Relaxed structures from a DFT study of these cases:
- a Ge dangling bond (backed by two Ge and one O) with added SH near the interface of HfO2 on Ge(001)
- a Ge dangling bond (backed by two Ge and one O) near the interface of HfO2 on Ge(001)

They can include metastable forms and reference structures, such as a clean host or a free molecule. Learned potentials proposed many of the starting structures, and made any amorphous part.

A periodic cell (Ge88H4Hf37O86S), relaxed in r2SCAN:
216
Lattice="11.3521 0 0 0 11.3521 0 -0.0988 -0.4446 27.7928" pbc="T T T"
S 1.3 7.646 -0.002
Ge 0.396 2.466 0.47
Ge 8.154 5.487 0.52
Ge 5.869 7.938 0.5
Ge 2.674 0.027 0.603
Ge 3.359 5.026 0.607
Ge 5.144 3.235 0.687
Ge 8.797 11.303 0.655
Ge 11.002 8.861 0.835
Ge 7.091 9.787 1.719
Ge 9.719 6.992 1.8
Ge 4.222 1.362 1.94
Ge 1.486 4.137 1.904
Ge 10.095 1.424 2.049
Ge 4.202 6.911 1.966
Ge 6.938 4.117 2.087
Ge 1.308 10.056 2.162
Ge 11.298 5.61 3.182
Ge 5.684 11.221 3.221
Ge 2.781 8.444 3.314
Ge 8.42 8.425 3.324
Ge 2.783 2.704 3.429
Ge 8.51 2.76 3.37
Ge 5.638 5.627 3.495
Ge 11.329 0.044 3.63
Ge 7.088 1.266 4.713
Ge 9.926 4.235 4.743
Ge 1.359 6.986 4.689
Ge 4.248 9.856 4.725
Ge 4.214 4.142 4.812
Ge 7.053 7.066 4.846
Ge 9.86 9.822 4.791
Ge 1.431 1.411 4.976
Ge 11.319 8.396 6.148
Ge 2.867 -0.096 6.234
Ge 5.678 2.709 6.151
Ge 2.775 5.588 6.153
Ge 8.505 5.633 6.195
Ge 5.626 8.471 6.224
Ge 8.463 11.248 6.196
Ge 11.309 2.841 6.262
Ge 4.29 1.332 7.636
Ge 9.88 1.341 7.601
Ge 7.079 4.16 7.566
Ge 4.182 7.01 7.581
Ge 9.925 7.025 7.634
Ge 1.39 9.81 7.573
Ge 7.071 9.864 7.643
Ge 1.405 4.232 7.656
Ge -0.032 -0.111 8.974
Ge 2.847 2.773 9.014
Ge 8.492 2.781 9.021
Ge 5.624 5.575 8.964
Ge 2.77 8.4 9.023
Ge 8.518 8.465 9.045
Ge 5.681 -0.085 9.065
Ge -0.017 5.622 9.063
Ge 1.397 1.314 10.348
Ge 7.105 1.355 10.448
Ge 9.952 4.162 10.449
Ge 7.058 6.999 10.352
Ge 4.213 9.819 10.393
Ge 4.235 4.201 10.47
Ge 1.349 7.039 10.511
Ge 9.946 9.874 10.509
Ge 2.792 -0.095 11.758
Ge 0.026 2.677 11.828
Ge 5.678 2.752 11.85
Ge 8.518 5.651 11.769
Ge 5.617 8.37 11.769
Ge 8.572 0.018 11.899
Ge 2.73 5.567 11.89
Ge -0.011 8.461 12.004
Ge 7.043 9.895 13.076
Ge 4.152 1.347 13.173
Ge 7.281 4.073 13.164
Ge 4.184 6.965 13.244
Ge 1.317 4.137 13.318
Ge 10.045 1.335 13.426
Ge 9.886 6.982 13.367
Ge 1.482 9.921 13.35
Ge 5.878 5.62 14.306
Ge 5.502 -0.191 14.443
Ge 8.177 8.338 14.539
Ge 9.129 3.272 14.629
Ge 10.811 5.085 14.563
Ge 3.183 8.724 14.633
Ge 2.621 2.538 14.676
O 6.748 7.201 14.703
Ge 0.27 0.077 14.903
O 4.388 9.979 15.241
O 1.481 1.339 15.525
H 6.319 0.476 15.563
O 5.815 5.177 16.019
H 11.258 5.338 15.99
O 3.556 2.84 16.1
O 2.574 8.446 16.227
O 7.989 8.78 16.248
O 8.741 2.971 16.339
O 2.978 5.62 16.335
O 10.88 10.784 16.327
O 8.441 5.892 16.66
Hf 6.562 7.085 16.858
O -0.008 7.899 17.016
O 4.939 8.032 17.203
O 4.314 0.518 17.326
Hf 1.816 6.888 17.42
O 8.07 0.469 17.457
O 5.775 2.997 17.486
Hf 7.487 4.146 17.465
Hf 3.974 4.391 17.522
O 2.07 10.632 17.528
Hf 4.008 9.783 17.569
Hf 2.414 1.294 17.705
Hf 6.2 1.073 17.946
O 0.238 5.632 17.915
Hf 0.239 9.698 18.028
O 2.183 3.319 18.074
Hf 8.161 9.799 18.136
Hf 9.804 6.705 18.198
O 6.101 10.251 18.172
O 5.827 5.591 18.359
Hf 9.721 1.533 18.468
O 7.61 7.669 18.514
O 0.487 1.196 18.556
O 9.85 8.608 18.848
O 9.854 10.882 18.805
O 2.795 5.665 18.869
O 1.871 8.323 18.883
O 8.013 2.664 18.969
O 10.435 3.453 18.956
O 8.311 5.211 18.965
Hf 0.881 4.243 19.267
O 3.963 9.878 19.582
O 2.87 1.107 19.733
O 5.747 0.942 19.847
O 4.232 3.743 19.829
Hf 6.779 6.397 19.927
O 0.566 10.204 20.052
O 7.758 10.173 20.108
O 10.208 6.136 20.167
Hf 9.032 3.963 20.47
O 5.977 8.139 20.488
Hf 0.983 0.847 20.65
O 10.073 1.343 20.583
Hf 5.765 10.223 20.587
Hf 2.424 9.092 20.744
O 1.25 2.864 20.802
Hf 3.392 5.422 20.82
Hf 4.419 2.072 20.854
Hf 9.605 10.374 20.917
O 1.23 5.435 20.982
O 7.82 5.367 21.328
O 3.35 7.345 21.313
O 5.354 5.759 21.454
O 10.441 3.873 21.895
Hf 10.996 6.751 21.903
O 9.557 8.566 21.872
O 4.183 9.529 22.047
O 2.036 10.838 21.964
O 8.049 2.966 22.068
O 0.919 8.321 22.12
O 5.454 0.31 22.214
O 10.917 -0.157 22.349
O 8.382 0.114 22.333
O 5.335 3.108 22.447
Hf 5.184 7.737 22.364
O 3.216 1.75 22.453
O 3.027 4.383 22.501
Hf 1.002 3.879 22.604
Hf 9.672 1.801 22.73
O 6.762 9.224 22.675
Hf 6.742 4.466 22.785
Hf 3.668 -0.108 23.27
O 9.541 6.431 23.297
O 6.822 6.676 23.326
O 0.373 2.021 23.363
Hf 0.626 9.868 23.445
O 0.615 5.697 23.498
Hf 8.394 8.194 23.592
Hf 6.851 -0.187 23.718
Hf 3.862 3.211 23.93
O 4.772 7.568 24.323
O 2.451 9.95 24.315
O 9.577 3.349 24.402
O 10.358 9.031 24.412
O 9.27 0.922 24.601
O 1.865 3.695 24.638
O 4.986 4.755 24.579
O 5.019 10.437 24.621
O 6.726 1.618 24.742
O 7.43 4.507 24.74
O 3.125 1.414 24.902
O 7.985 9.849 24.865
Hf 9.396 5.355 24.976
O 0.289 -0.149 25.128
Hf 1.143 1.711 25.208
Hf 6.145 6.317 25.27
O 2.327 7.476 25.268
Hf 1.472 5.726 25.409
O 8.152 6.984 25.433
Hf 3.743 8.897 25.475
Hf 8.279 2.425 25.619
Hf 9.735 10.579 25.584
O 10.984 5.607 26.093
O 11.186 2.435 26.631
O 5.216 7.794 26.665
O 2.825 4.909 26.763
O 8.54 0.507 26.989
O 8.623 4.042 26.991
H 5.555 2.405 27.077
O 3.236 9.798 27.261
O 1.564 0.859 27.59
O 6.698 6.038 27.594
O 9.937 9.685 27.587
H 2.115 8.198 27.714

A periodic cell (Ge88H4Hf37O86S, charge +1, net moment 1 μB), relaxed in r2SCAN:
216
Lattice="11.3521 0 0 0 11.3521 0 -0.0988 -0.4446 27.7928" pbc="T T T"
S 1.302 7.644 0
Ge 0.397 2.464 0.463
Ge 8.155 5.487 0.518
Ge 5.868 7.938 0.5
Ge 2.672 0.025 0.601
Ge 3.361 5.024 0.597
Ge 5.146 3.233 0.678
Ge 8.794 11.302 0.653
Ge 11.002 8.861 0.827
Ge 7.09 9.787 1.715
Ge 9.719 6.994 1.792
Ge 4.222 1.363 1.933
Ge 1.486 4.137 1.895
Ge 10.094 1.425 2.042
Ge 4.199 6.91 1.96
Ge 6.936 4.117 2.081
Ge 1.303 10.057 2.156
Ge 11.298 5.611 3.17
Ge 5.683 11.222 3.213
Ge 2.779 8.445 3.305
Ge 8.42 8.425 3.317
Ge 2.784 2.706 3.42
Ge 8.509 2.76 3.362
Ge 5.635 5.627 3.488
Ge 11.326 0.046 3.624
Ge 7.088 1.268 4.702
Ge 9.926 4.236 4.729
Ge 1.357 6.987 4.677
Ge 4.248 9.856 4.713
Ge 4.212 4.144 4.803
Ge 7.053 7.065 4.834
Ge 9.858 9.824 4.78
Ge 1.432 1.412 4.964
Ge 5.678 2.711 6.143
Ge 2.772 5.591 6.146
Ge 11.317 8.398 6.14
Ge 2.869 -0.096 6.226
Ge 8.506 5.632 6.188
Ge 5.626 8.472 6.216
Ge 8.461 11.25 6.189
Ge 11.307 2.843 6.252
Ge 4.29 1.335 7.622
Ge 9.88 1.342 7.585
Ge 1.401 4.234 7.643
Ge 7.078 4.162 7.553
Ge 4.183 7.012 7.568
Ge 9.924 7.027 7.62
Ge 1.389 9.811 7.559
Ge 7.07 9.864 7.629
Ge 11.319 -0.11 8.97
Ge 2.844 2.775 9.009
Ge 8.493 2.783 9.017
Ge 5.623 5.578 8.962
Ge 2.77 8.402 9.02
Ge 8.516 8.466 9.042
Ge 5.682 -0.079 9.059
Ge -0.02 5.626 9.061
Ge 1.394 1.316 10.335
Ge 7.061 6.998 10.342
Ge 7.111 1.355 10.437
Ge 9.951 4.164 10.437
Ge 4.218 9.822 10.377
Ge 4.234 4.202 10.458
Ge 1.352 7.04 10.501
Ge 9.947 9.872 10.497
Ge 2.791 -0.092 11.765
Ge 0.027 2.679 11.833
Ge 5.675 2.75 11.846
Ge 8.516 5.653 11.78
Ge 5.62 8.379 11.774
Ge 8.574 0.015 11.903
Ge 2.732 5.568 11.895
Ge -0.01 8.462 12.005
Ge 7.04 9.902 13.076
Ge 4.153 1.351 13.166
Ge 7.274 4.069 13.153
Ge 4.183 6.977 13.232
Ge 1.314 4.142 13.315
Ge 1.475 9.926 13.342
Ge 10.042 1.341 13.419
Ge 9.892 6.984 13.366
Ge 5.874 5.624 14.313
Ge 5.502 -0.18 14.453
Ge 8.177 8.342 14.546
Ge 9.122 3.284 14.635
Ge 10.815 5.094 14.58
Ge 3.184 8.731 14.646
Ge 2.626 2.546 14.683
O 6.762 7.191 14.697
Ge 0.279 0.09 14.925
O 4.384 9.99 15.233
O 1.495 1.343 15.529
H 6.324 0.482 15.569
O 5.815 5.176 16.016
H 11.267 5.338 16.009
O 3.601 2.875 16.061
O 2.572 8.448 16.229
O 7.993 8.781 16.247
O 8.726 2.969 16.328
O 2.983 5.63 16.333
O 10.885 10.784 16.332
O 8.446 5.887 16.659
Hf 6.568 7.083 16.864
O -0.003 7.897 17.019
O 4.945 8.041 17.176
O 4.316 0.525 17.333
Hf 1.816 6.885 17.427
O 8.079 0.471 17.471
O 5.777 2.998 17.494
Hf 7.486 4.143 17.478
Hf 3.98 4.393 17.518
O 2.075 10.623 17.532
Hf 4.023 9.788 17.585
Hf 2.413 1.276 17.752
O 0.239 5.624 17.911
Hf 6.206 1.075 17.961
O 2.19 3.311 18.049
Hf 0.244 9.691 18.046
Hf 8.165 9.799 18.145
Hf 9.807 6.698 18.203
O 6.104 10.254 18.158
O 5.829 5.595 18.355
Hf 9.727 1.527 18.495
O 7.608 7.671 18.516
O 0.487 1.191 18.573
O 9.852 8.601 18.849
O 9.859 10.874 18.822
O 2.793 5.655 18.867
O 1.871 8.319 18.891
O 8.014 2.667 18.973
O 10.436 3.453 18.958
O 8.31 5.216 18.969
Hf 0.892 4.23 19.26
O 3.972 9.872 19.592
O 2.87 1.093 19.755
O 4.228 3.736 19.83
O 5.748 0.935 19.858
Hf 6.778 6.399 19.933
O 0.581 10.204 20.06
O 7.753 10.169 20.11
O 10.209 6.131 20.168
Hf 9.038 3.974 20.476
O 5.975 8.137 20.494
O 10.075 1.343 20.597
Hf 5.767 10.222 20.613
Hf 0.974 0.84 20.69
O 1.254 2.86 20.796
Hf 3.392 5.418 20.821
Hf 2.425 9.091 20.755
Hf 4.423 2.071 20.867
Hf 9.595 10.368 20.934
O 1.231 5.428 20.975
O 7.822 5.373 21.333
O 3.349 7.34 21.315
O 5.354 5.755 21.454
O 10.443 3.879 21.9
Hf 10.997 6.746 21.906
O 9.551 8.559 21.875
O 2.034 10.834 21.984
O 8.05 2.97 22.069
O 0.918 8.318 22.125
O 4.177 9.525 22.059
O 5.45 0.31 22.226
O 8.376 0.112 22.332
O 10.915 -0.169 22.355
Hf 5.179 7.733 22.369
O 3.213 1.75 22.46
O 5.336 3.107 22.452
O 3.031 4.384 22.503
Hf 1.006 3.878 22.599
Hf 9.664 1.804 22.736
O 6.756 9.227 22.674
Hf 6.741 4.466 22.787
Hf 3.666 -0.107 23.285
O 0.376 2.013 23.346
O 9.543 6.429 23.301
O 6.82 6.674 23.33
O 0.62 5.697 23.494
Hf 0.626 9.859 23.458
Hf 8.39 8.189 23.597
Hf 6.85 -0.185 23.731
Hf 3.863 3.211 23.936
O 4.769 7.563 24.328
O 2.447 9.955 24.334
O 9.579 3.341 24.405
O 10.352 9.028 24.418
O 9.244 0.918 24.599
O 1.861 3.692 24.633
O 4.989 4.753 24.581
O 5.019 10.434 24.63
O 6.707 1.623 24.746
O 7.433 4.497 24.743
O 3.122 1.414 24.909
O 7.978 9.841 24.87
Hf 9.398 5.352 24.978
O 0.276 -0.145 25.128
Hf 1.139 1.712 25.201
Hf 6.143 6.314 25.274
O 2.321 7.479 25.268
Hf 1.472 5.726 25.403
O 8.152 6.976 25.437
Hf 3.743 8.895 25.479
Hf 8.263 2.433 25.615
Hf 9.727 10.579 25.583
O 10.987 5.607 26.093
O 11.19 2.438 26.627
O 5.218 7.793 26.667
O 2.832 4.909 26.755
O 8.532 0.505 26.991
O 8.625 4.041 26.994
H 5.559 2.4 27.07
O 3.239 9.787 27.273
O 1.562 0.854 27.59
O 6.696 6.037 27.599
O 9.933 9.683 27.587
H 2.116 8.199 27.713

A periodic cell (Ge88H4Hf37O86S), relaxed in r2SCAN:
216
Lattice="11.3521 0 0 0 11.3521 0 -0.0988 -0.4446 27.7928" pbc="T T T"
Ge 0.406 2.45 0.459
Ge 8.12 5.479 0.52
Ge 5.844 7.947 0.533
Ge 2.666 0.007 0.646
Ge 8.624 0.092 0.672
Ge 5.104 3.236 0.717
Ge 3.299 5.008 0.669
Ge 10.875 8.932 0.724
Ge 7.023 9.826 1.747
Ge 9.709 7.008 1.758
Ge 4.185 1.368 1.977
Ge 10.048 1.469 2.037
Ge 1.444 4.108 1.954
Ge 4.16 6.917 1.966
Ge 6.91 4.118 2.1
Ge 1.253 9.988 2.107
Ge 11.26 5.619 3.185
Ge 2.728 8.427 3.316
Ge 8.403 8.442 3.302
Ge 5.63 11.228 3.26
Ge 8.482 2.779 3.397
Ge 2.75 2.696 3.469
Ge 5.599 5.635 3.496
Ge 11.289 0.018 3.573
Ge 7.056 1.275 4.728
Ge 1.321 6.979 4.704
Ge 4.189 9.862 4.733
Ge 4.184 4.149 4.825
Ge 9.884 4.261 4.759
Ge 7.024 7.085 4.829
Ge 9.83 9.829 4.784
Ge 1.374 1.384 4.963
Ge 11.287 8.408 6.15
Ge 2.82 -0.091 6.245
Ge 8.435 -0.099 6.197
Ge 5.652 2.723 6.162
Ge 2.746 5.591 6.164
Ge 8.468 5.662 6.203
Ge 5.593 8.481 6.218
Ge 11.277 2.845 6.253
Ge 4.26 1.344 7.638
Ge 9.849 1.353 7.597
Ge 7.049 4.179 7.571
Ge 4.158 7.018 7.58
Ge 9.895 7.046 7.643
Ge 1.356 9.816 7.582
Ge 7.039 9.875 7.646
Ge 1.374 4.236 7.66
Ge 11.292 -0.092 8.972
Ge 2.826 2.789 9.022
Ge 8.467 2.797 9.014
Ge 5.599 5.594 8.97
Ge 2.748 8.409 9.018
Ge 5.661 -0.064 9.072
Ge 11.308 5.64 9.067
Ge 8.493 8.486 9.058
Ge 1.37 1.33 10.344
Ge 9.92 4.177 10.445
Ge 7.034 7.015 10.361
Ge 4.19 9.828 10.385
Ge 7.093 1.381 10.458
Ge 4.218 4.22 10.479
Ge 1.333 7.062 10.514
Ge 9.928 9.902 10.517
Ge 2.765 -0.087 11.742
Ge 0.006 2.705 11.817
Ge 8.487 5.655 11.775
Ge 5.601 8.4 11.772
Ge 8.575 0.053 11.917
Ge 5.664 2.773 11.863
Ge 2.712 5.592 11.892
Ge -0.02 8.498 12.012
Ge 4.122 1.351 13.142
Ge 7.033 9.933 13.076
Ge 7.257 4.093 13.205
Ge 4.162 7 13.243
Ge 1.299 4.154 13.301
Ge 9.872 7.001 13.341
Ge 1.468 9.973 13.379
Ge 10.062 1.378 13.453
Ge 5.85 5.665 14.314
Ge 5.494 -0.145 14.437
Ge 8.177 8.363 14.513
Ge 2.659 2.597 14.638
Ge 10.812 5.125 14.55
Ge 3.188 8.773 14.629
Ge 9.14 3.311 14.652
O 6.737 7.248 14.709
Ge 0.327 0.18 14.969
O 4.414 10.006 15.257
H 6.298 0.563 15.541
O 1.575 1.414 15.599
O 3.825 3.153 15.765
O 5.804 5.266 16.038
H 11.268 5.403 15.97
O 2.591 8.507 16.228
O 8.056 8.806 16.23
O 2.995 5.731 16.267
O 8.818 3.009 16.378
O 10.911 10.92 16.406
O 8.449 5.932 16.656
Hf 6.595 7.133 16.863
O 0.002 7.984 17.064
O 4.931 8.014 17.266
O 4.289 0.61 17.352
Hf 4.052 4.461 17.366
Hf 1.863 6.947 17.416
O 8.096 0.549 17.458
O 5.841 3.037 17.454
Hf 7.544 4.193 17.491
Hf 4.063 9.798 17.568
O 2.095 10.621 17.558
Hf 6.194 1.115 17.938
Hf 2.394 1.244 17.873
O 2.295 3.3 17.891
O 0.297 5.683 17.875
O 6.128 10.303 17.953
Hf 0.261 9.772 18.075
Hf 8.172 9.888 18.079
Hf 9.854 6.796 18.185
O 5.913 5.612 18.372
Hf 9.726 1.617 18.468
O 7.661 7.725 18.503
O 0.484 1.222 18.649
O 2.868 5.646 18.792
O 10.519 3.536 18.884
O 1.916 8.338 18.914
O 9.861 8.718 18.911
O 9.836 10.989 18.91
O 8.065 2.734 18.994
O 8.401 5.258 18.97
Hf 1.015 4.251 19.142
O 4.028 9.891 19.602
O 5.759 0.917 19.849
O 2.853 1.082 19.85
O 4.25 3.701 19.835
Hf 6.863 6.447 19.924
O 7.702 10.151 20.042
O 10.288 6.268 20.088
O 0.641 10.25 20.063
Hf 9.189 4.03 20.457
O 5.998 8.155 20.512
O 10.091 1.651 20.654
O 1.257 2.913 20.737
Hf 5.767 10.24 20.687
Hf 0.895 0.893 20.775
Hf 3.456 5.414 20.765
Hf 2.431 9.106 20.762
Hf 4.445 2.061 20.889
O 1.342 5.437 20.877
Hf 9.539 10.187 20.892
O 7.924 5.423 21.315
O 3.375 7.342 21.301
O 5.421 5.758 21.418
O 10.539 4.369 21.912
Hf 10.986 6.652 21.916
O 9.446 8.432 21.851
O 8.152 3.025 22.047
O 0.866 8.337 22.112
O 4.148 9.525 22.091
O 1.979 10.861 22.065
O 8.316 0.052 22.235
O 10.826 -0.207 22.254
O 5.432 0.309 22.261
Hf 5.181 7.72 22.356
O 3.232 1.756 22.483
O 5.384 3.128 22.466
Hf 1.072 3.936 22.517
O 3.113 4.389 22.477
Hf 9.565 1.685 22.711
Hf 6.803 4.494 22.708
O 6.741 9.233 22.686
O 0.318 2.04 23.189
Hf 3.634 -0.11 23.331
O 6.825 6.624 23.337
O 0.824 5.781 23.447
O 9.609 6.42 23.427
Hf 0.598 9.871 23.436
Hf 8.37 8.124 23.643
Hf 6.852 -0.21 23.771
Hf 3.9 3.199 23.946
O 4.879 7.634 24.335
O 9.52 3.191 24.434
O 10.254 9.087 24.35
O 2.399 9.903 24.385
O 8.909 0.781 24.531
O 1.862 3.674 24.566
O 6.487 1.639 24.725
O 7.369 4.424 24.683
O 5.009 10.447 24.652
O 4.868 4.763 24.756
O 3.042 1.388 24.909
O 7.886 9.744 24.943
O 0.124 -0.066 25.042
Hf 9.361 5.246 25.032
Hf 1.07 1.754 25.11
Hf 6.105 6.294 25.305
O 2.563 7.34 25.346
Hf 1.52 5.667 25.373
O 8.135 6.886 25.483
Hf 3.799 8.903 25.517
Hf 8.065 2.41 25.587
Hf 9.623 10.559 25.593
O 11.016 5.443 26.027
O 11.251 2.454 26.618
O 5.252 7.814 26.686
S 0.628 7.931 26.805
O 8.535 4.047 26.948
O 2.635 4.846 26.867
O 8.392 0.618 26.973
H 5.497 2.407 27.098
H 1.617 8.795 27.115
O 3.281 9.827 27.287
O 1.508 0.779 27.624
O 6.645 6.024 27.634
O 9.714 9.807 27.648

A periodic cell (Ge88H4Hf37O86S), relaxed in r2SCAN:
216
Lattice="11.3521 0 0 0 11.3521 0 -0.0988 -0.4446 27.7928" pbc="T T T"
Ge 0.387 2.491 0.482
Ge 8.154 5.51 0.52
Ge 5.861 7.964 0.522
Ge 2.688 0.059 0.615
Ge 8.647 0.098 0.667
Ge 5.115 3.271 0.71
Ge 3.313 5.053 0.692
Ge 10.906 8.95 0.724
Ge 7.037 9.843 1.741
Ge 9.735 7.032 1.761
Ge 4.204 1.398 1.971
Ge 1.454 4.138 1.961
Ge 4.192 6.943 1.985
Ge 10.055 1.472 2.051
Ge 6.927 4.149 2.089
Ge 1.278 10.029 2.088
Ge 11.274 5.643 3.194
Ge 2.746 8.46 3.306
Ge 8.419 8.46 3.299
Ge 5.644 11.248 3.254
Ge 8.49 2.801 3.391
Ge 2.762 2.716 3.467
Ge 5.622 5.649 3.505
Ge 11.309 0.03 3.576
Ge 7.07 1.294 4.724
Ge 1.341 7.007 4.701
Ge 4.204 9.881 4.73
Ge 4.2 4.165 4.827
Ge 9.896 4.275 4.758
Ge 7.045 7.1 4.831
Ge 9.846 9.843 4.784
Ge 1.388 1.4 4.962
Ge 2.829 -0.08 6.244
Ge 8.45 -0.083 6.194
Ge 5.663 2.731 6.164
Ge 11.286 2.854 6.25
Ge 2.76 5.609 6.162
Ge 8.481 5.671 6.205
Ge 11.299 8.419 6.152
Ge 5.604 8.492 6.212
Ge 4.267 1.349 7.635
Ge 9.862 1.361 7.602
Ge 1.387 4.242 7.649
Ge 7.062 4.185 7.573
Ge 4.17 7.032 7.583
Ge 9.909 7.049 7.642
Ge 1.367 9.825 7.586
Ge 7.051 9.883 7.635
Ge 11.301 -0.089 8.979
Ge 2.83 2.791 9.016
Ge 8.477 2.802 9.022
Ge 5.607 5.597 8.969
Ge 2.756 8.417 9.027
Ge 8.5 8.49 9.046
Ge 5.664 -0.068 9.061
Ge -0.032 5.636 9.06
Ge 1.384 1.331 10.351
Ge 7.089 1.373 10.445
Ge 7.045 7.019 10.353
Ge 4.2 9.836 10.394
Ge 4.218 4.22 10.472
Ge 9.941 4.178 10.451
Ge 1.337 7.052 10.511
Ge 9.93 9.895 10.511
Ge 2.78 -0.077 11.761
Ge 0.017 2.693 11.831
Ge 5.663 2.769 11.848
Ge 8.507 5.669 11.765
Ge 5.604 8.389 11.771
Ge 8.558 0.038 11.899
Ge 2.717 5.584 11.895
Ge -0.021 8.479 12.001
Ge 7.031 9.914 13.075
Ge 4.142 1.363 13.176
Ge 7.27 4.089 13.156
Ge 4.174 6.981 13.247
Ge 1.308 4.152 13.324
Ge 10.037 1.349 13.428
Ge 9.878 6.997 13.361
Ge 1.475 9.935 13.354
Ge 5.87 5.634 14.304
Ge 5.496 -0.172 14.447
Ge 8.169 8.353 14.529
Ge 9.119 3.289 14.617
Ge 10.799 5.102 14.561
Ge 3.182 8.742 14.637
Ge 2.614 2.551 14.681
O 6.742 7.215 14.698
Ge 0.264 0.09 14.908
O 4.389 9.994 15.249
O 1.476 1.349 15.531
H 6.316 0.498 15.563
O 5.82 5.189 16.017
H 11.249 5.354 15.988
O 3.554 2.843 16.105
O 2.584 8.455 16.234
O 7.988 8.794 16.239
O 8.731 2.985 16.324
O 2.992 5.625 16.341
O 10.884 10.792 16.335
O 8.448 5.907 16.653
Hf 6.568 7.096 16.853
O 0.013 7.907 17.018
O 4.942 8.035 17.215
O 4.323 0.53 17.337
Hf 1.836 6.897 17.426
O 8.082 0.48 17.458
O 5.78 3.006 17.486
Hf 7.492 4.159 17.462
Hf 3.984 4.393 17.529
O 2.083 10.639 17.535
Hf 4.022 9.792 17.583
Hf 2.426 1.301 17.708
O 0.258 5.638 17.906
Hf 6.212 1.084 17.952
Hf 0.252 9.705 18.034
O 2.193 3.324 18.086
Hf 8.171 9.808 18.126
Hf 9.823 6.71 18.189
O 6.11 10.262 18.158
O 5.845 5.596 18.358
Hf 9.73 1.539 18.471
O 7.618 7.681 18.507
O 0.497 1.193 18.56
O 9.858 8.612 18.835
O 9.864 10.888 18.812
O 10.454 3.461 18.942
O 2.81 5.67 18.877
O 1.887 8.328 18.897
O 8.023 2.678 18.959
O 8.335 5.221 18.956
Hf 0.894 4.259 19.271
O 3.976 9.885 19.599
O 2.878 1.113 19.741
O 4.242 3.743 19.835
O 5.761 0.948 19.853
Hf 6.801 6.411 19.918
O 0.576 10.202 20.061
O 7.762 10.176 20.095
O 10.241 6.137 20.159
Hf 9.06 3.97 20.457
O 5.989 8.148 20.487
Hf 0.984 0.852 20.638
O 10.067 1.374 20.573
Hf 5.779 10.235 20.605
O 1.252 2.865 20.808
Hf 3.409 5.42 20.829
Hf 2.432 9.096 20.762
Hf 4.429 2.073 20.867
Hf 9.6 10.378 20.917
O 1.251 5.437 20.989
O 7.856 5.385 21.312
O 3.357 7.345 21.332
O 5.376 5.765 21.442
O 10.454 3.885 21.904
Hf 11.01 6.753 21.91
O 9.547 8.562 21.852
O 8.057 2.977 22.048
O 2.032 10.847 21.984
O 0.912 8.341 22.149
O 4.183 9.532 22.063
O 5.451 0.321 22.219
O 10.92 -0.112 22.334
O 8.38 0.121 22.304
O 5.347 3.139 22.449
Hf 5.202 7.743 22.354
O 3.229 1.756 22.467
O 3.049 4.383 22.512
Hf 1.024 3.877 22.608
Hf 9.672 1.816 22.732
O 6.774 9.25 22.655
Hf 6.77 4.487 22.755
Hf 3.667 -0.103 23.288
O 9.57 6.448 23.319
O 6.845 6.663 23.312
O 0.364 2.05 23.406
O 0.638 5.696 23.492
Hf 0.616 9.914 23.451
Hf 8.396 8.204 23.588
Hf 6.87 -0.158 23.719
Hf 3.899 3.21 23.949
O 4.901 7.657 24.331
O 2.438 9.941 24.348
O 9.541 3.323 24.406
O 10.293 9.111 24.361
O 9.135 0.905 24.575
O 5.03 10.46 24.623
O 6.619 1.664 24.711
O 1.905 3.703 24.659
O 7.412 4.506 24.72
O 4.941 4.781 24.665
O 3.13 1.413 24.914
O 7.935 9.839 24.892
Hf 9.404 5.335 24.986
O 0.233 -0.111 25.14
Hf 1.151 1.722 25.239
O 2.535 7.37 25.239
Hf 6.16 6.332 25.282
Hf 1.506 5.694 25.4
O 8.169 6.974 25.441
Hf 3.809 8.922 25.484
Hf 8.176 2.453 25.6
Hf 9.674 10.607 25.595
O 11.003 5.517 26.086
O 11.201 2.469 26.643
O 5.236 7.821 26.684
S 0.67 7.952 26.815
O 2.663 4.977 26.902
O 8.426 0.628 26.976
O 8.582 4.069 26.971
H 5.496 2.444 27.088
H 1.636 8.857 27.089
O 3.287 9.883 27.244
O 1.559 0.883 27.607
O 6.695 6.069 27.616
O 9.742 9.817 27.652
